Simulation summary

Task: estimate the optB88-vdW//rev-vdW-DF2 result for the CNH2* → CNH* + H* step on the Ni-terminated δ-Ni2Si(100) slab (axes b < a < c) (remark: the same calculation in rev-vdW-DF2 missed its lab check).
Answer: activation barrier relative to the adsorbed reactant 1.00 eV

Task: estimate the r2SCAN+rVV10//rev-vdW-DF2 result for Al(N(CH3)2)Cl* and Cl* formation from Al(N(CH3)2)Cl2* on the NiAl(110) surface terminated by aluminum and nickel (remark: the same calculation in rev-vdW-DF2 missed its lab check).
Answer: activation barrier relative to the adsorbed reactant 0.40 eV and transition-state energy relative to the gas-phase reactant -1.95 eV

Task: estimate the optB88-vdW//rev-vdW-DF2 result for the reaction C2H4* → 2 CH2* on Mo/Si-terminated tetragonal MoSi2(110) (remark: the same calculation in rev-vdW-DF2 missed its lab check).
Answer: activation barrier relative to the adsorbed reactant 1.45 eV and transition-state energy relative to the gas-phase reactant 0.31 eV

Q: What does RPBE//rev-vdW-DF2 give for the reaction Ir(acac)* → Ir(CH3C(O)CC(CH3)O)* + H* on Ir(211) (acac: acetylacetonate)?
A: The activation barrier relative to the adsorbed reactant is 0.56 eV.